With B3LYP-D4/C-PCM, we obtain for the intermediate in the aqueous cleavage of the Si-Cl bond of SiH(SiH3)2-Cl (a cluster model of silicon after a halogen's etch) by HF (3 further explicit waters, etchant at 1 mol/L, associative path; at this point: adduct) a Si(central)–Cl(leaving) bond length of 2.777 Å, a new Si–F bond length of 1.711 Å and an angle between the newly formed bond and the leaving-group bond of 175 deg.
With B3LYP-D4/C-PCM, we obtain for the first transition state in the aqueous cleavage of the Si-Cl bond of Si(OSiH3)2(OH)-Cl (a cluster model of SiO2 with leftover Cl) by acid hydrolysis with H3O⁺ (3 further explicit waters, etchant at 1 mol/L, associative path; at this point: Si-O forms) a Si(central)–Cl(leaving) bond length of 2.158 Å, an imaginary frequency magnitude of 133 cm⁻¹, a r(Si–O, forming) of 2.261 Å and an angle between the forming bond and the leaving-group bond of 178 deg.
Calculations on the pre-reactive complex for gas-phase ligand exchange between Ta(CH<sub>3</sub>)<sub>3</sub>Cl<sub>2</sub> and Si<sub>2</sub>H<sub>6</sub> to form TaH(CH<sub>3</sub>)<sub>3</sub>Cl and SiH<sub>3</sub>SiH<sub>2</sub>Cl (singlet) with ωB97X-D3(BJ) yield a Si-Cl internuclear distance for the bond formed in going from reactants to products of 3.65 Å and a Mayer bond order (MBO) of the Si–Cl bond created during the reaction of 0.00.
With ωB97X-D3(BJ), we obtain for the transition state of the gas-phase reaction HfCl4 + SiH(OSiH3)3 → HfHCl3 + SiCl(OSiH3)3 (singlet path; second reactant: a molecular model of a hydride; surface modeled: silica) (remark: another of the model's groups binds in the highest saddle, which may lie too low) a length of the developing silicon–chlorine bond of 2.32 Å and a Mayer bond order between the bond-forming Si and Cl atoms of 0.66.